First-principles data

| Formula | Space group | Case | Method | Remark | Result |
|---|---|---|---|---|---|
| Co3Ge2PtSi2Zr2 | Pmm2 | periodic 1/1 multilayer | DFT-LDA | - | calculated Eg 0.00 eV |
| Ca2CuGeNi3Si | P3m1 | periodic 1/1 multilayer | DFT (r2SCAN) | - | N(E) within ~0.4 eV of EF 0.476 states/eV per atom |
| AuLaO2 | P2/c | - | hybrid DFT (HSE06) | - | average volume per atom 18.3 Å^3/atom |
| Na2SSeSr | P-3m1 | periodic 4/4 multilayer | hybrid DFT (HSE06) | - | average volume per atom 26.2 Å^3/atom |
| C4Cu2KRb | P4/mmm | periodic 2/2 multilayer | PET-MAD-S 1.6+D3(BJ) (machine-learned potential) | - | heat of formation 0.24 eV/atom |
| BLiSe2 | I-42d | - | DFT (r2SCAN) | - | strong-absorption edge at α = 10 × 10⁴ cm⁻¹ 4.171 eV; R at 589 nm 19.86 %; n(589 nm) 2.608; extinction coefficient κ (λ = 589 nm) 0.000; n(193 nm) 2.559; extinction coefficient κ (λ = 193 nm) 2.478 |
| AlGaS2Te | Pmm2 | periodic 2/2 multilayer | DSH | - | strong-absorption edge at α = 10 × 10⁴ cm⁻¹ 4.076 eV; R at 589 nm 16.91 %; n(589 nm) 2.397; extinction coefficient κ (λ = 589 nm) 0.000; n(193 nm) 2.956; extinction coefficient κ (λ = 193 nm) 1.534 |
| B2Co3Sc | P6/mmm | - | mBEEF | - | N(E) within ~0.4 eV of EF 0.531 states/eV per atom |
| Fe4Ti2SiGe | P4/nmm | 2 + 2 superlattice | DFT (r2SCAN) | doubtful | CBM effective mass 1.33 m_0 |
| W2IrCo | P4/mmm | - | DFT-LDA | doubtful: it includes the strain energy of another functional's geometry | heat of formation -0.13 eV/atom |
| BSe | - | sheet, two layers, turned 180°, Se over a hollow | DFT-LDA | - | electron affinity χ 3.36 eV |
| Sr2Fe2As2N | C2/m | - | MGGAC | doubtful: the cells may be in different spin or electronic states, so their differences needn't come from the stated change | N(E) within ~0.4 eV of EF 0.602 states/eV per atom |
| AlV4W | F-43m | - | DFT (r2SCAN) | - | heat of formation 0.01 eV/atom |
| GaIrRuTi | F-43m | periodic 1/1 multilayer | RPA@r2SCAN | - | heat of formation -0.85 eV/atom |
| Cd2SeTe3Zn2 | R3m | periodic 2/2 multilayer | DFT (PBEsol) | - | ρ 5.751 g cm⁻³; mean nearest-neighbour (NN) spacing 2.622 Å; cell length a 4.365 Å; lattice parameter c 42.91 Å; average bond length from Cd to its 4 closest atoms 2.731 Å; average bond length from Zn to its 4 closest atoms 2.625 Å |
| Al3Hf2Os | P6_3/mmc | - | hybrid DFT (HSE06) | - | N(E) within ~0.4 eV of EF 0.465 states/eV per atom |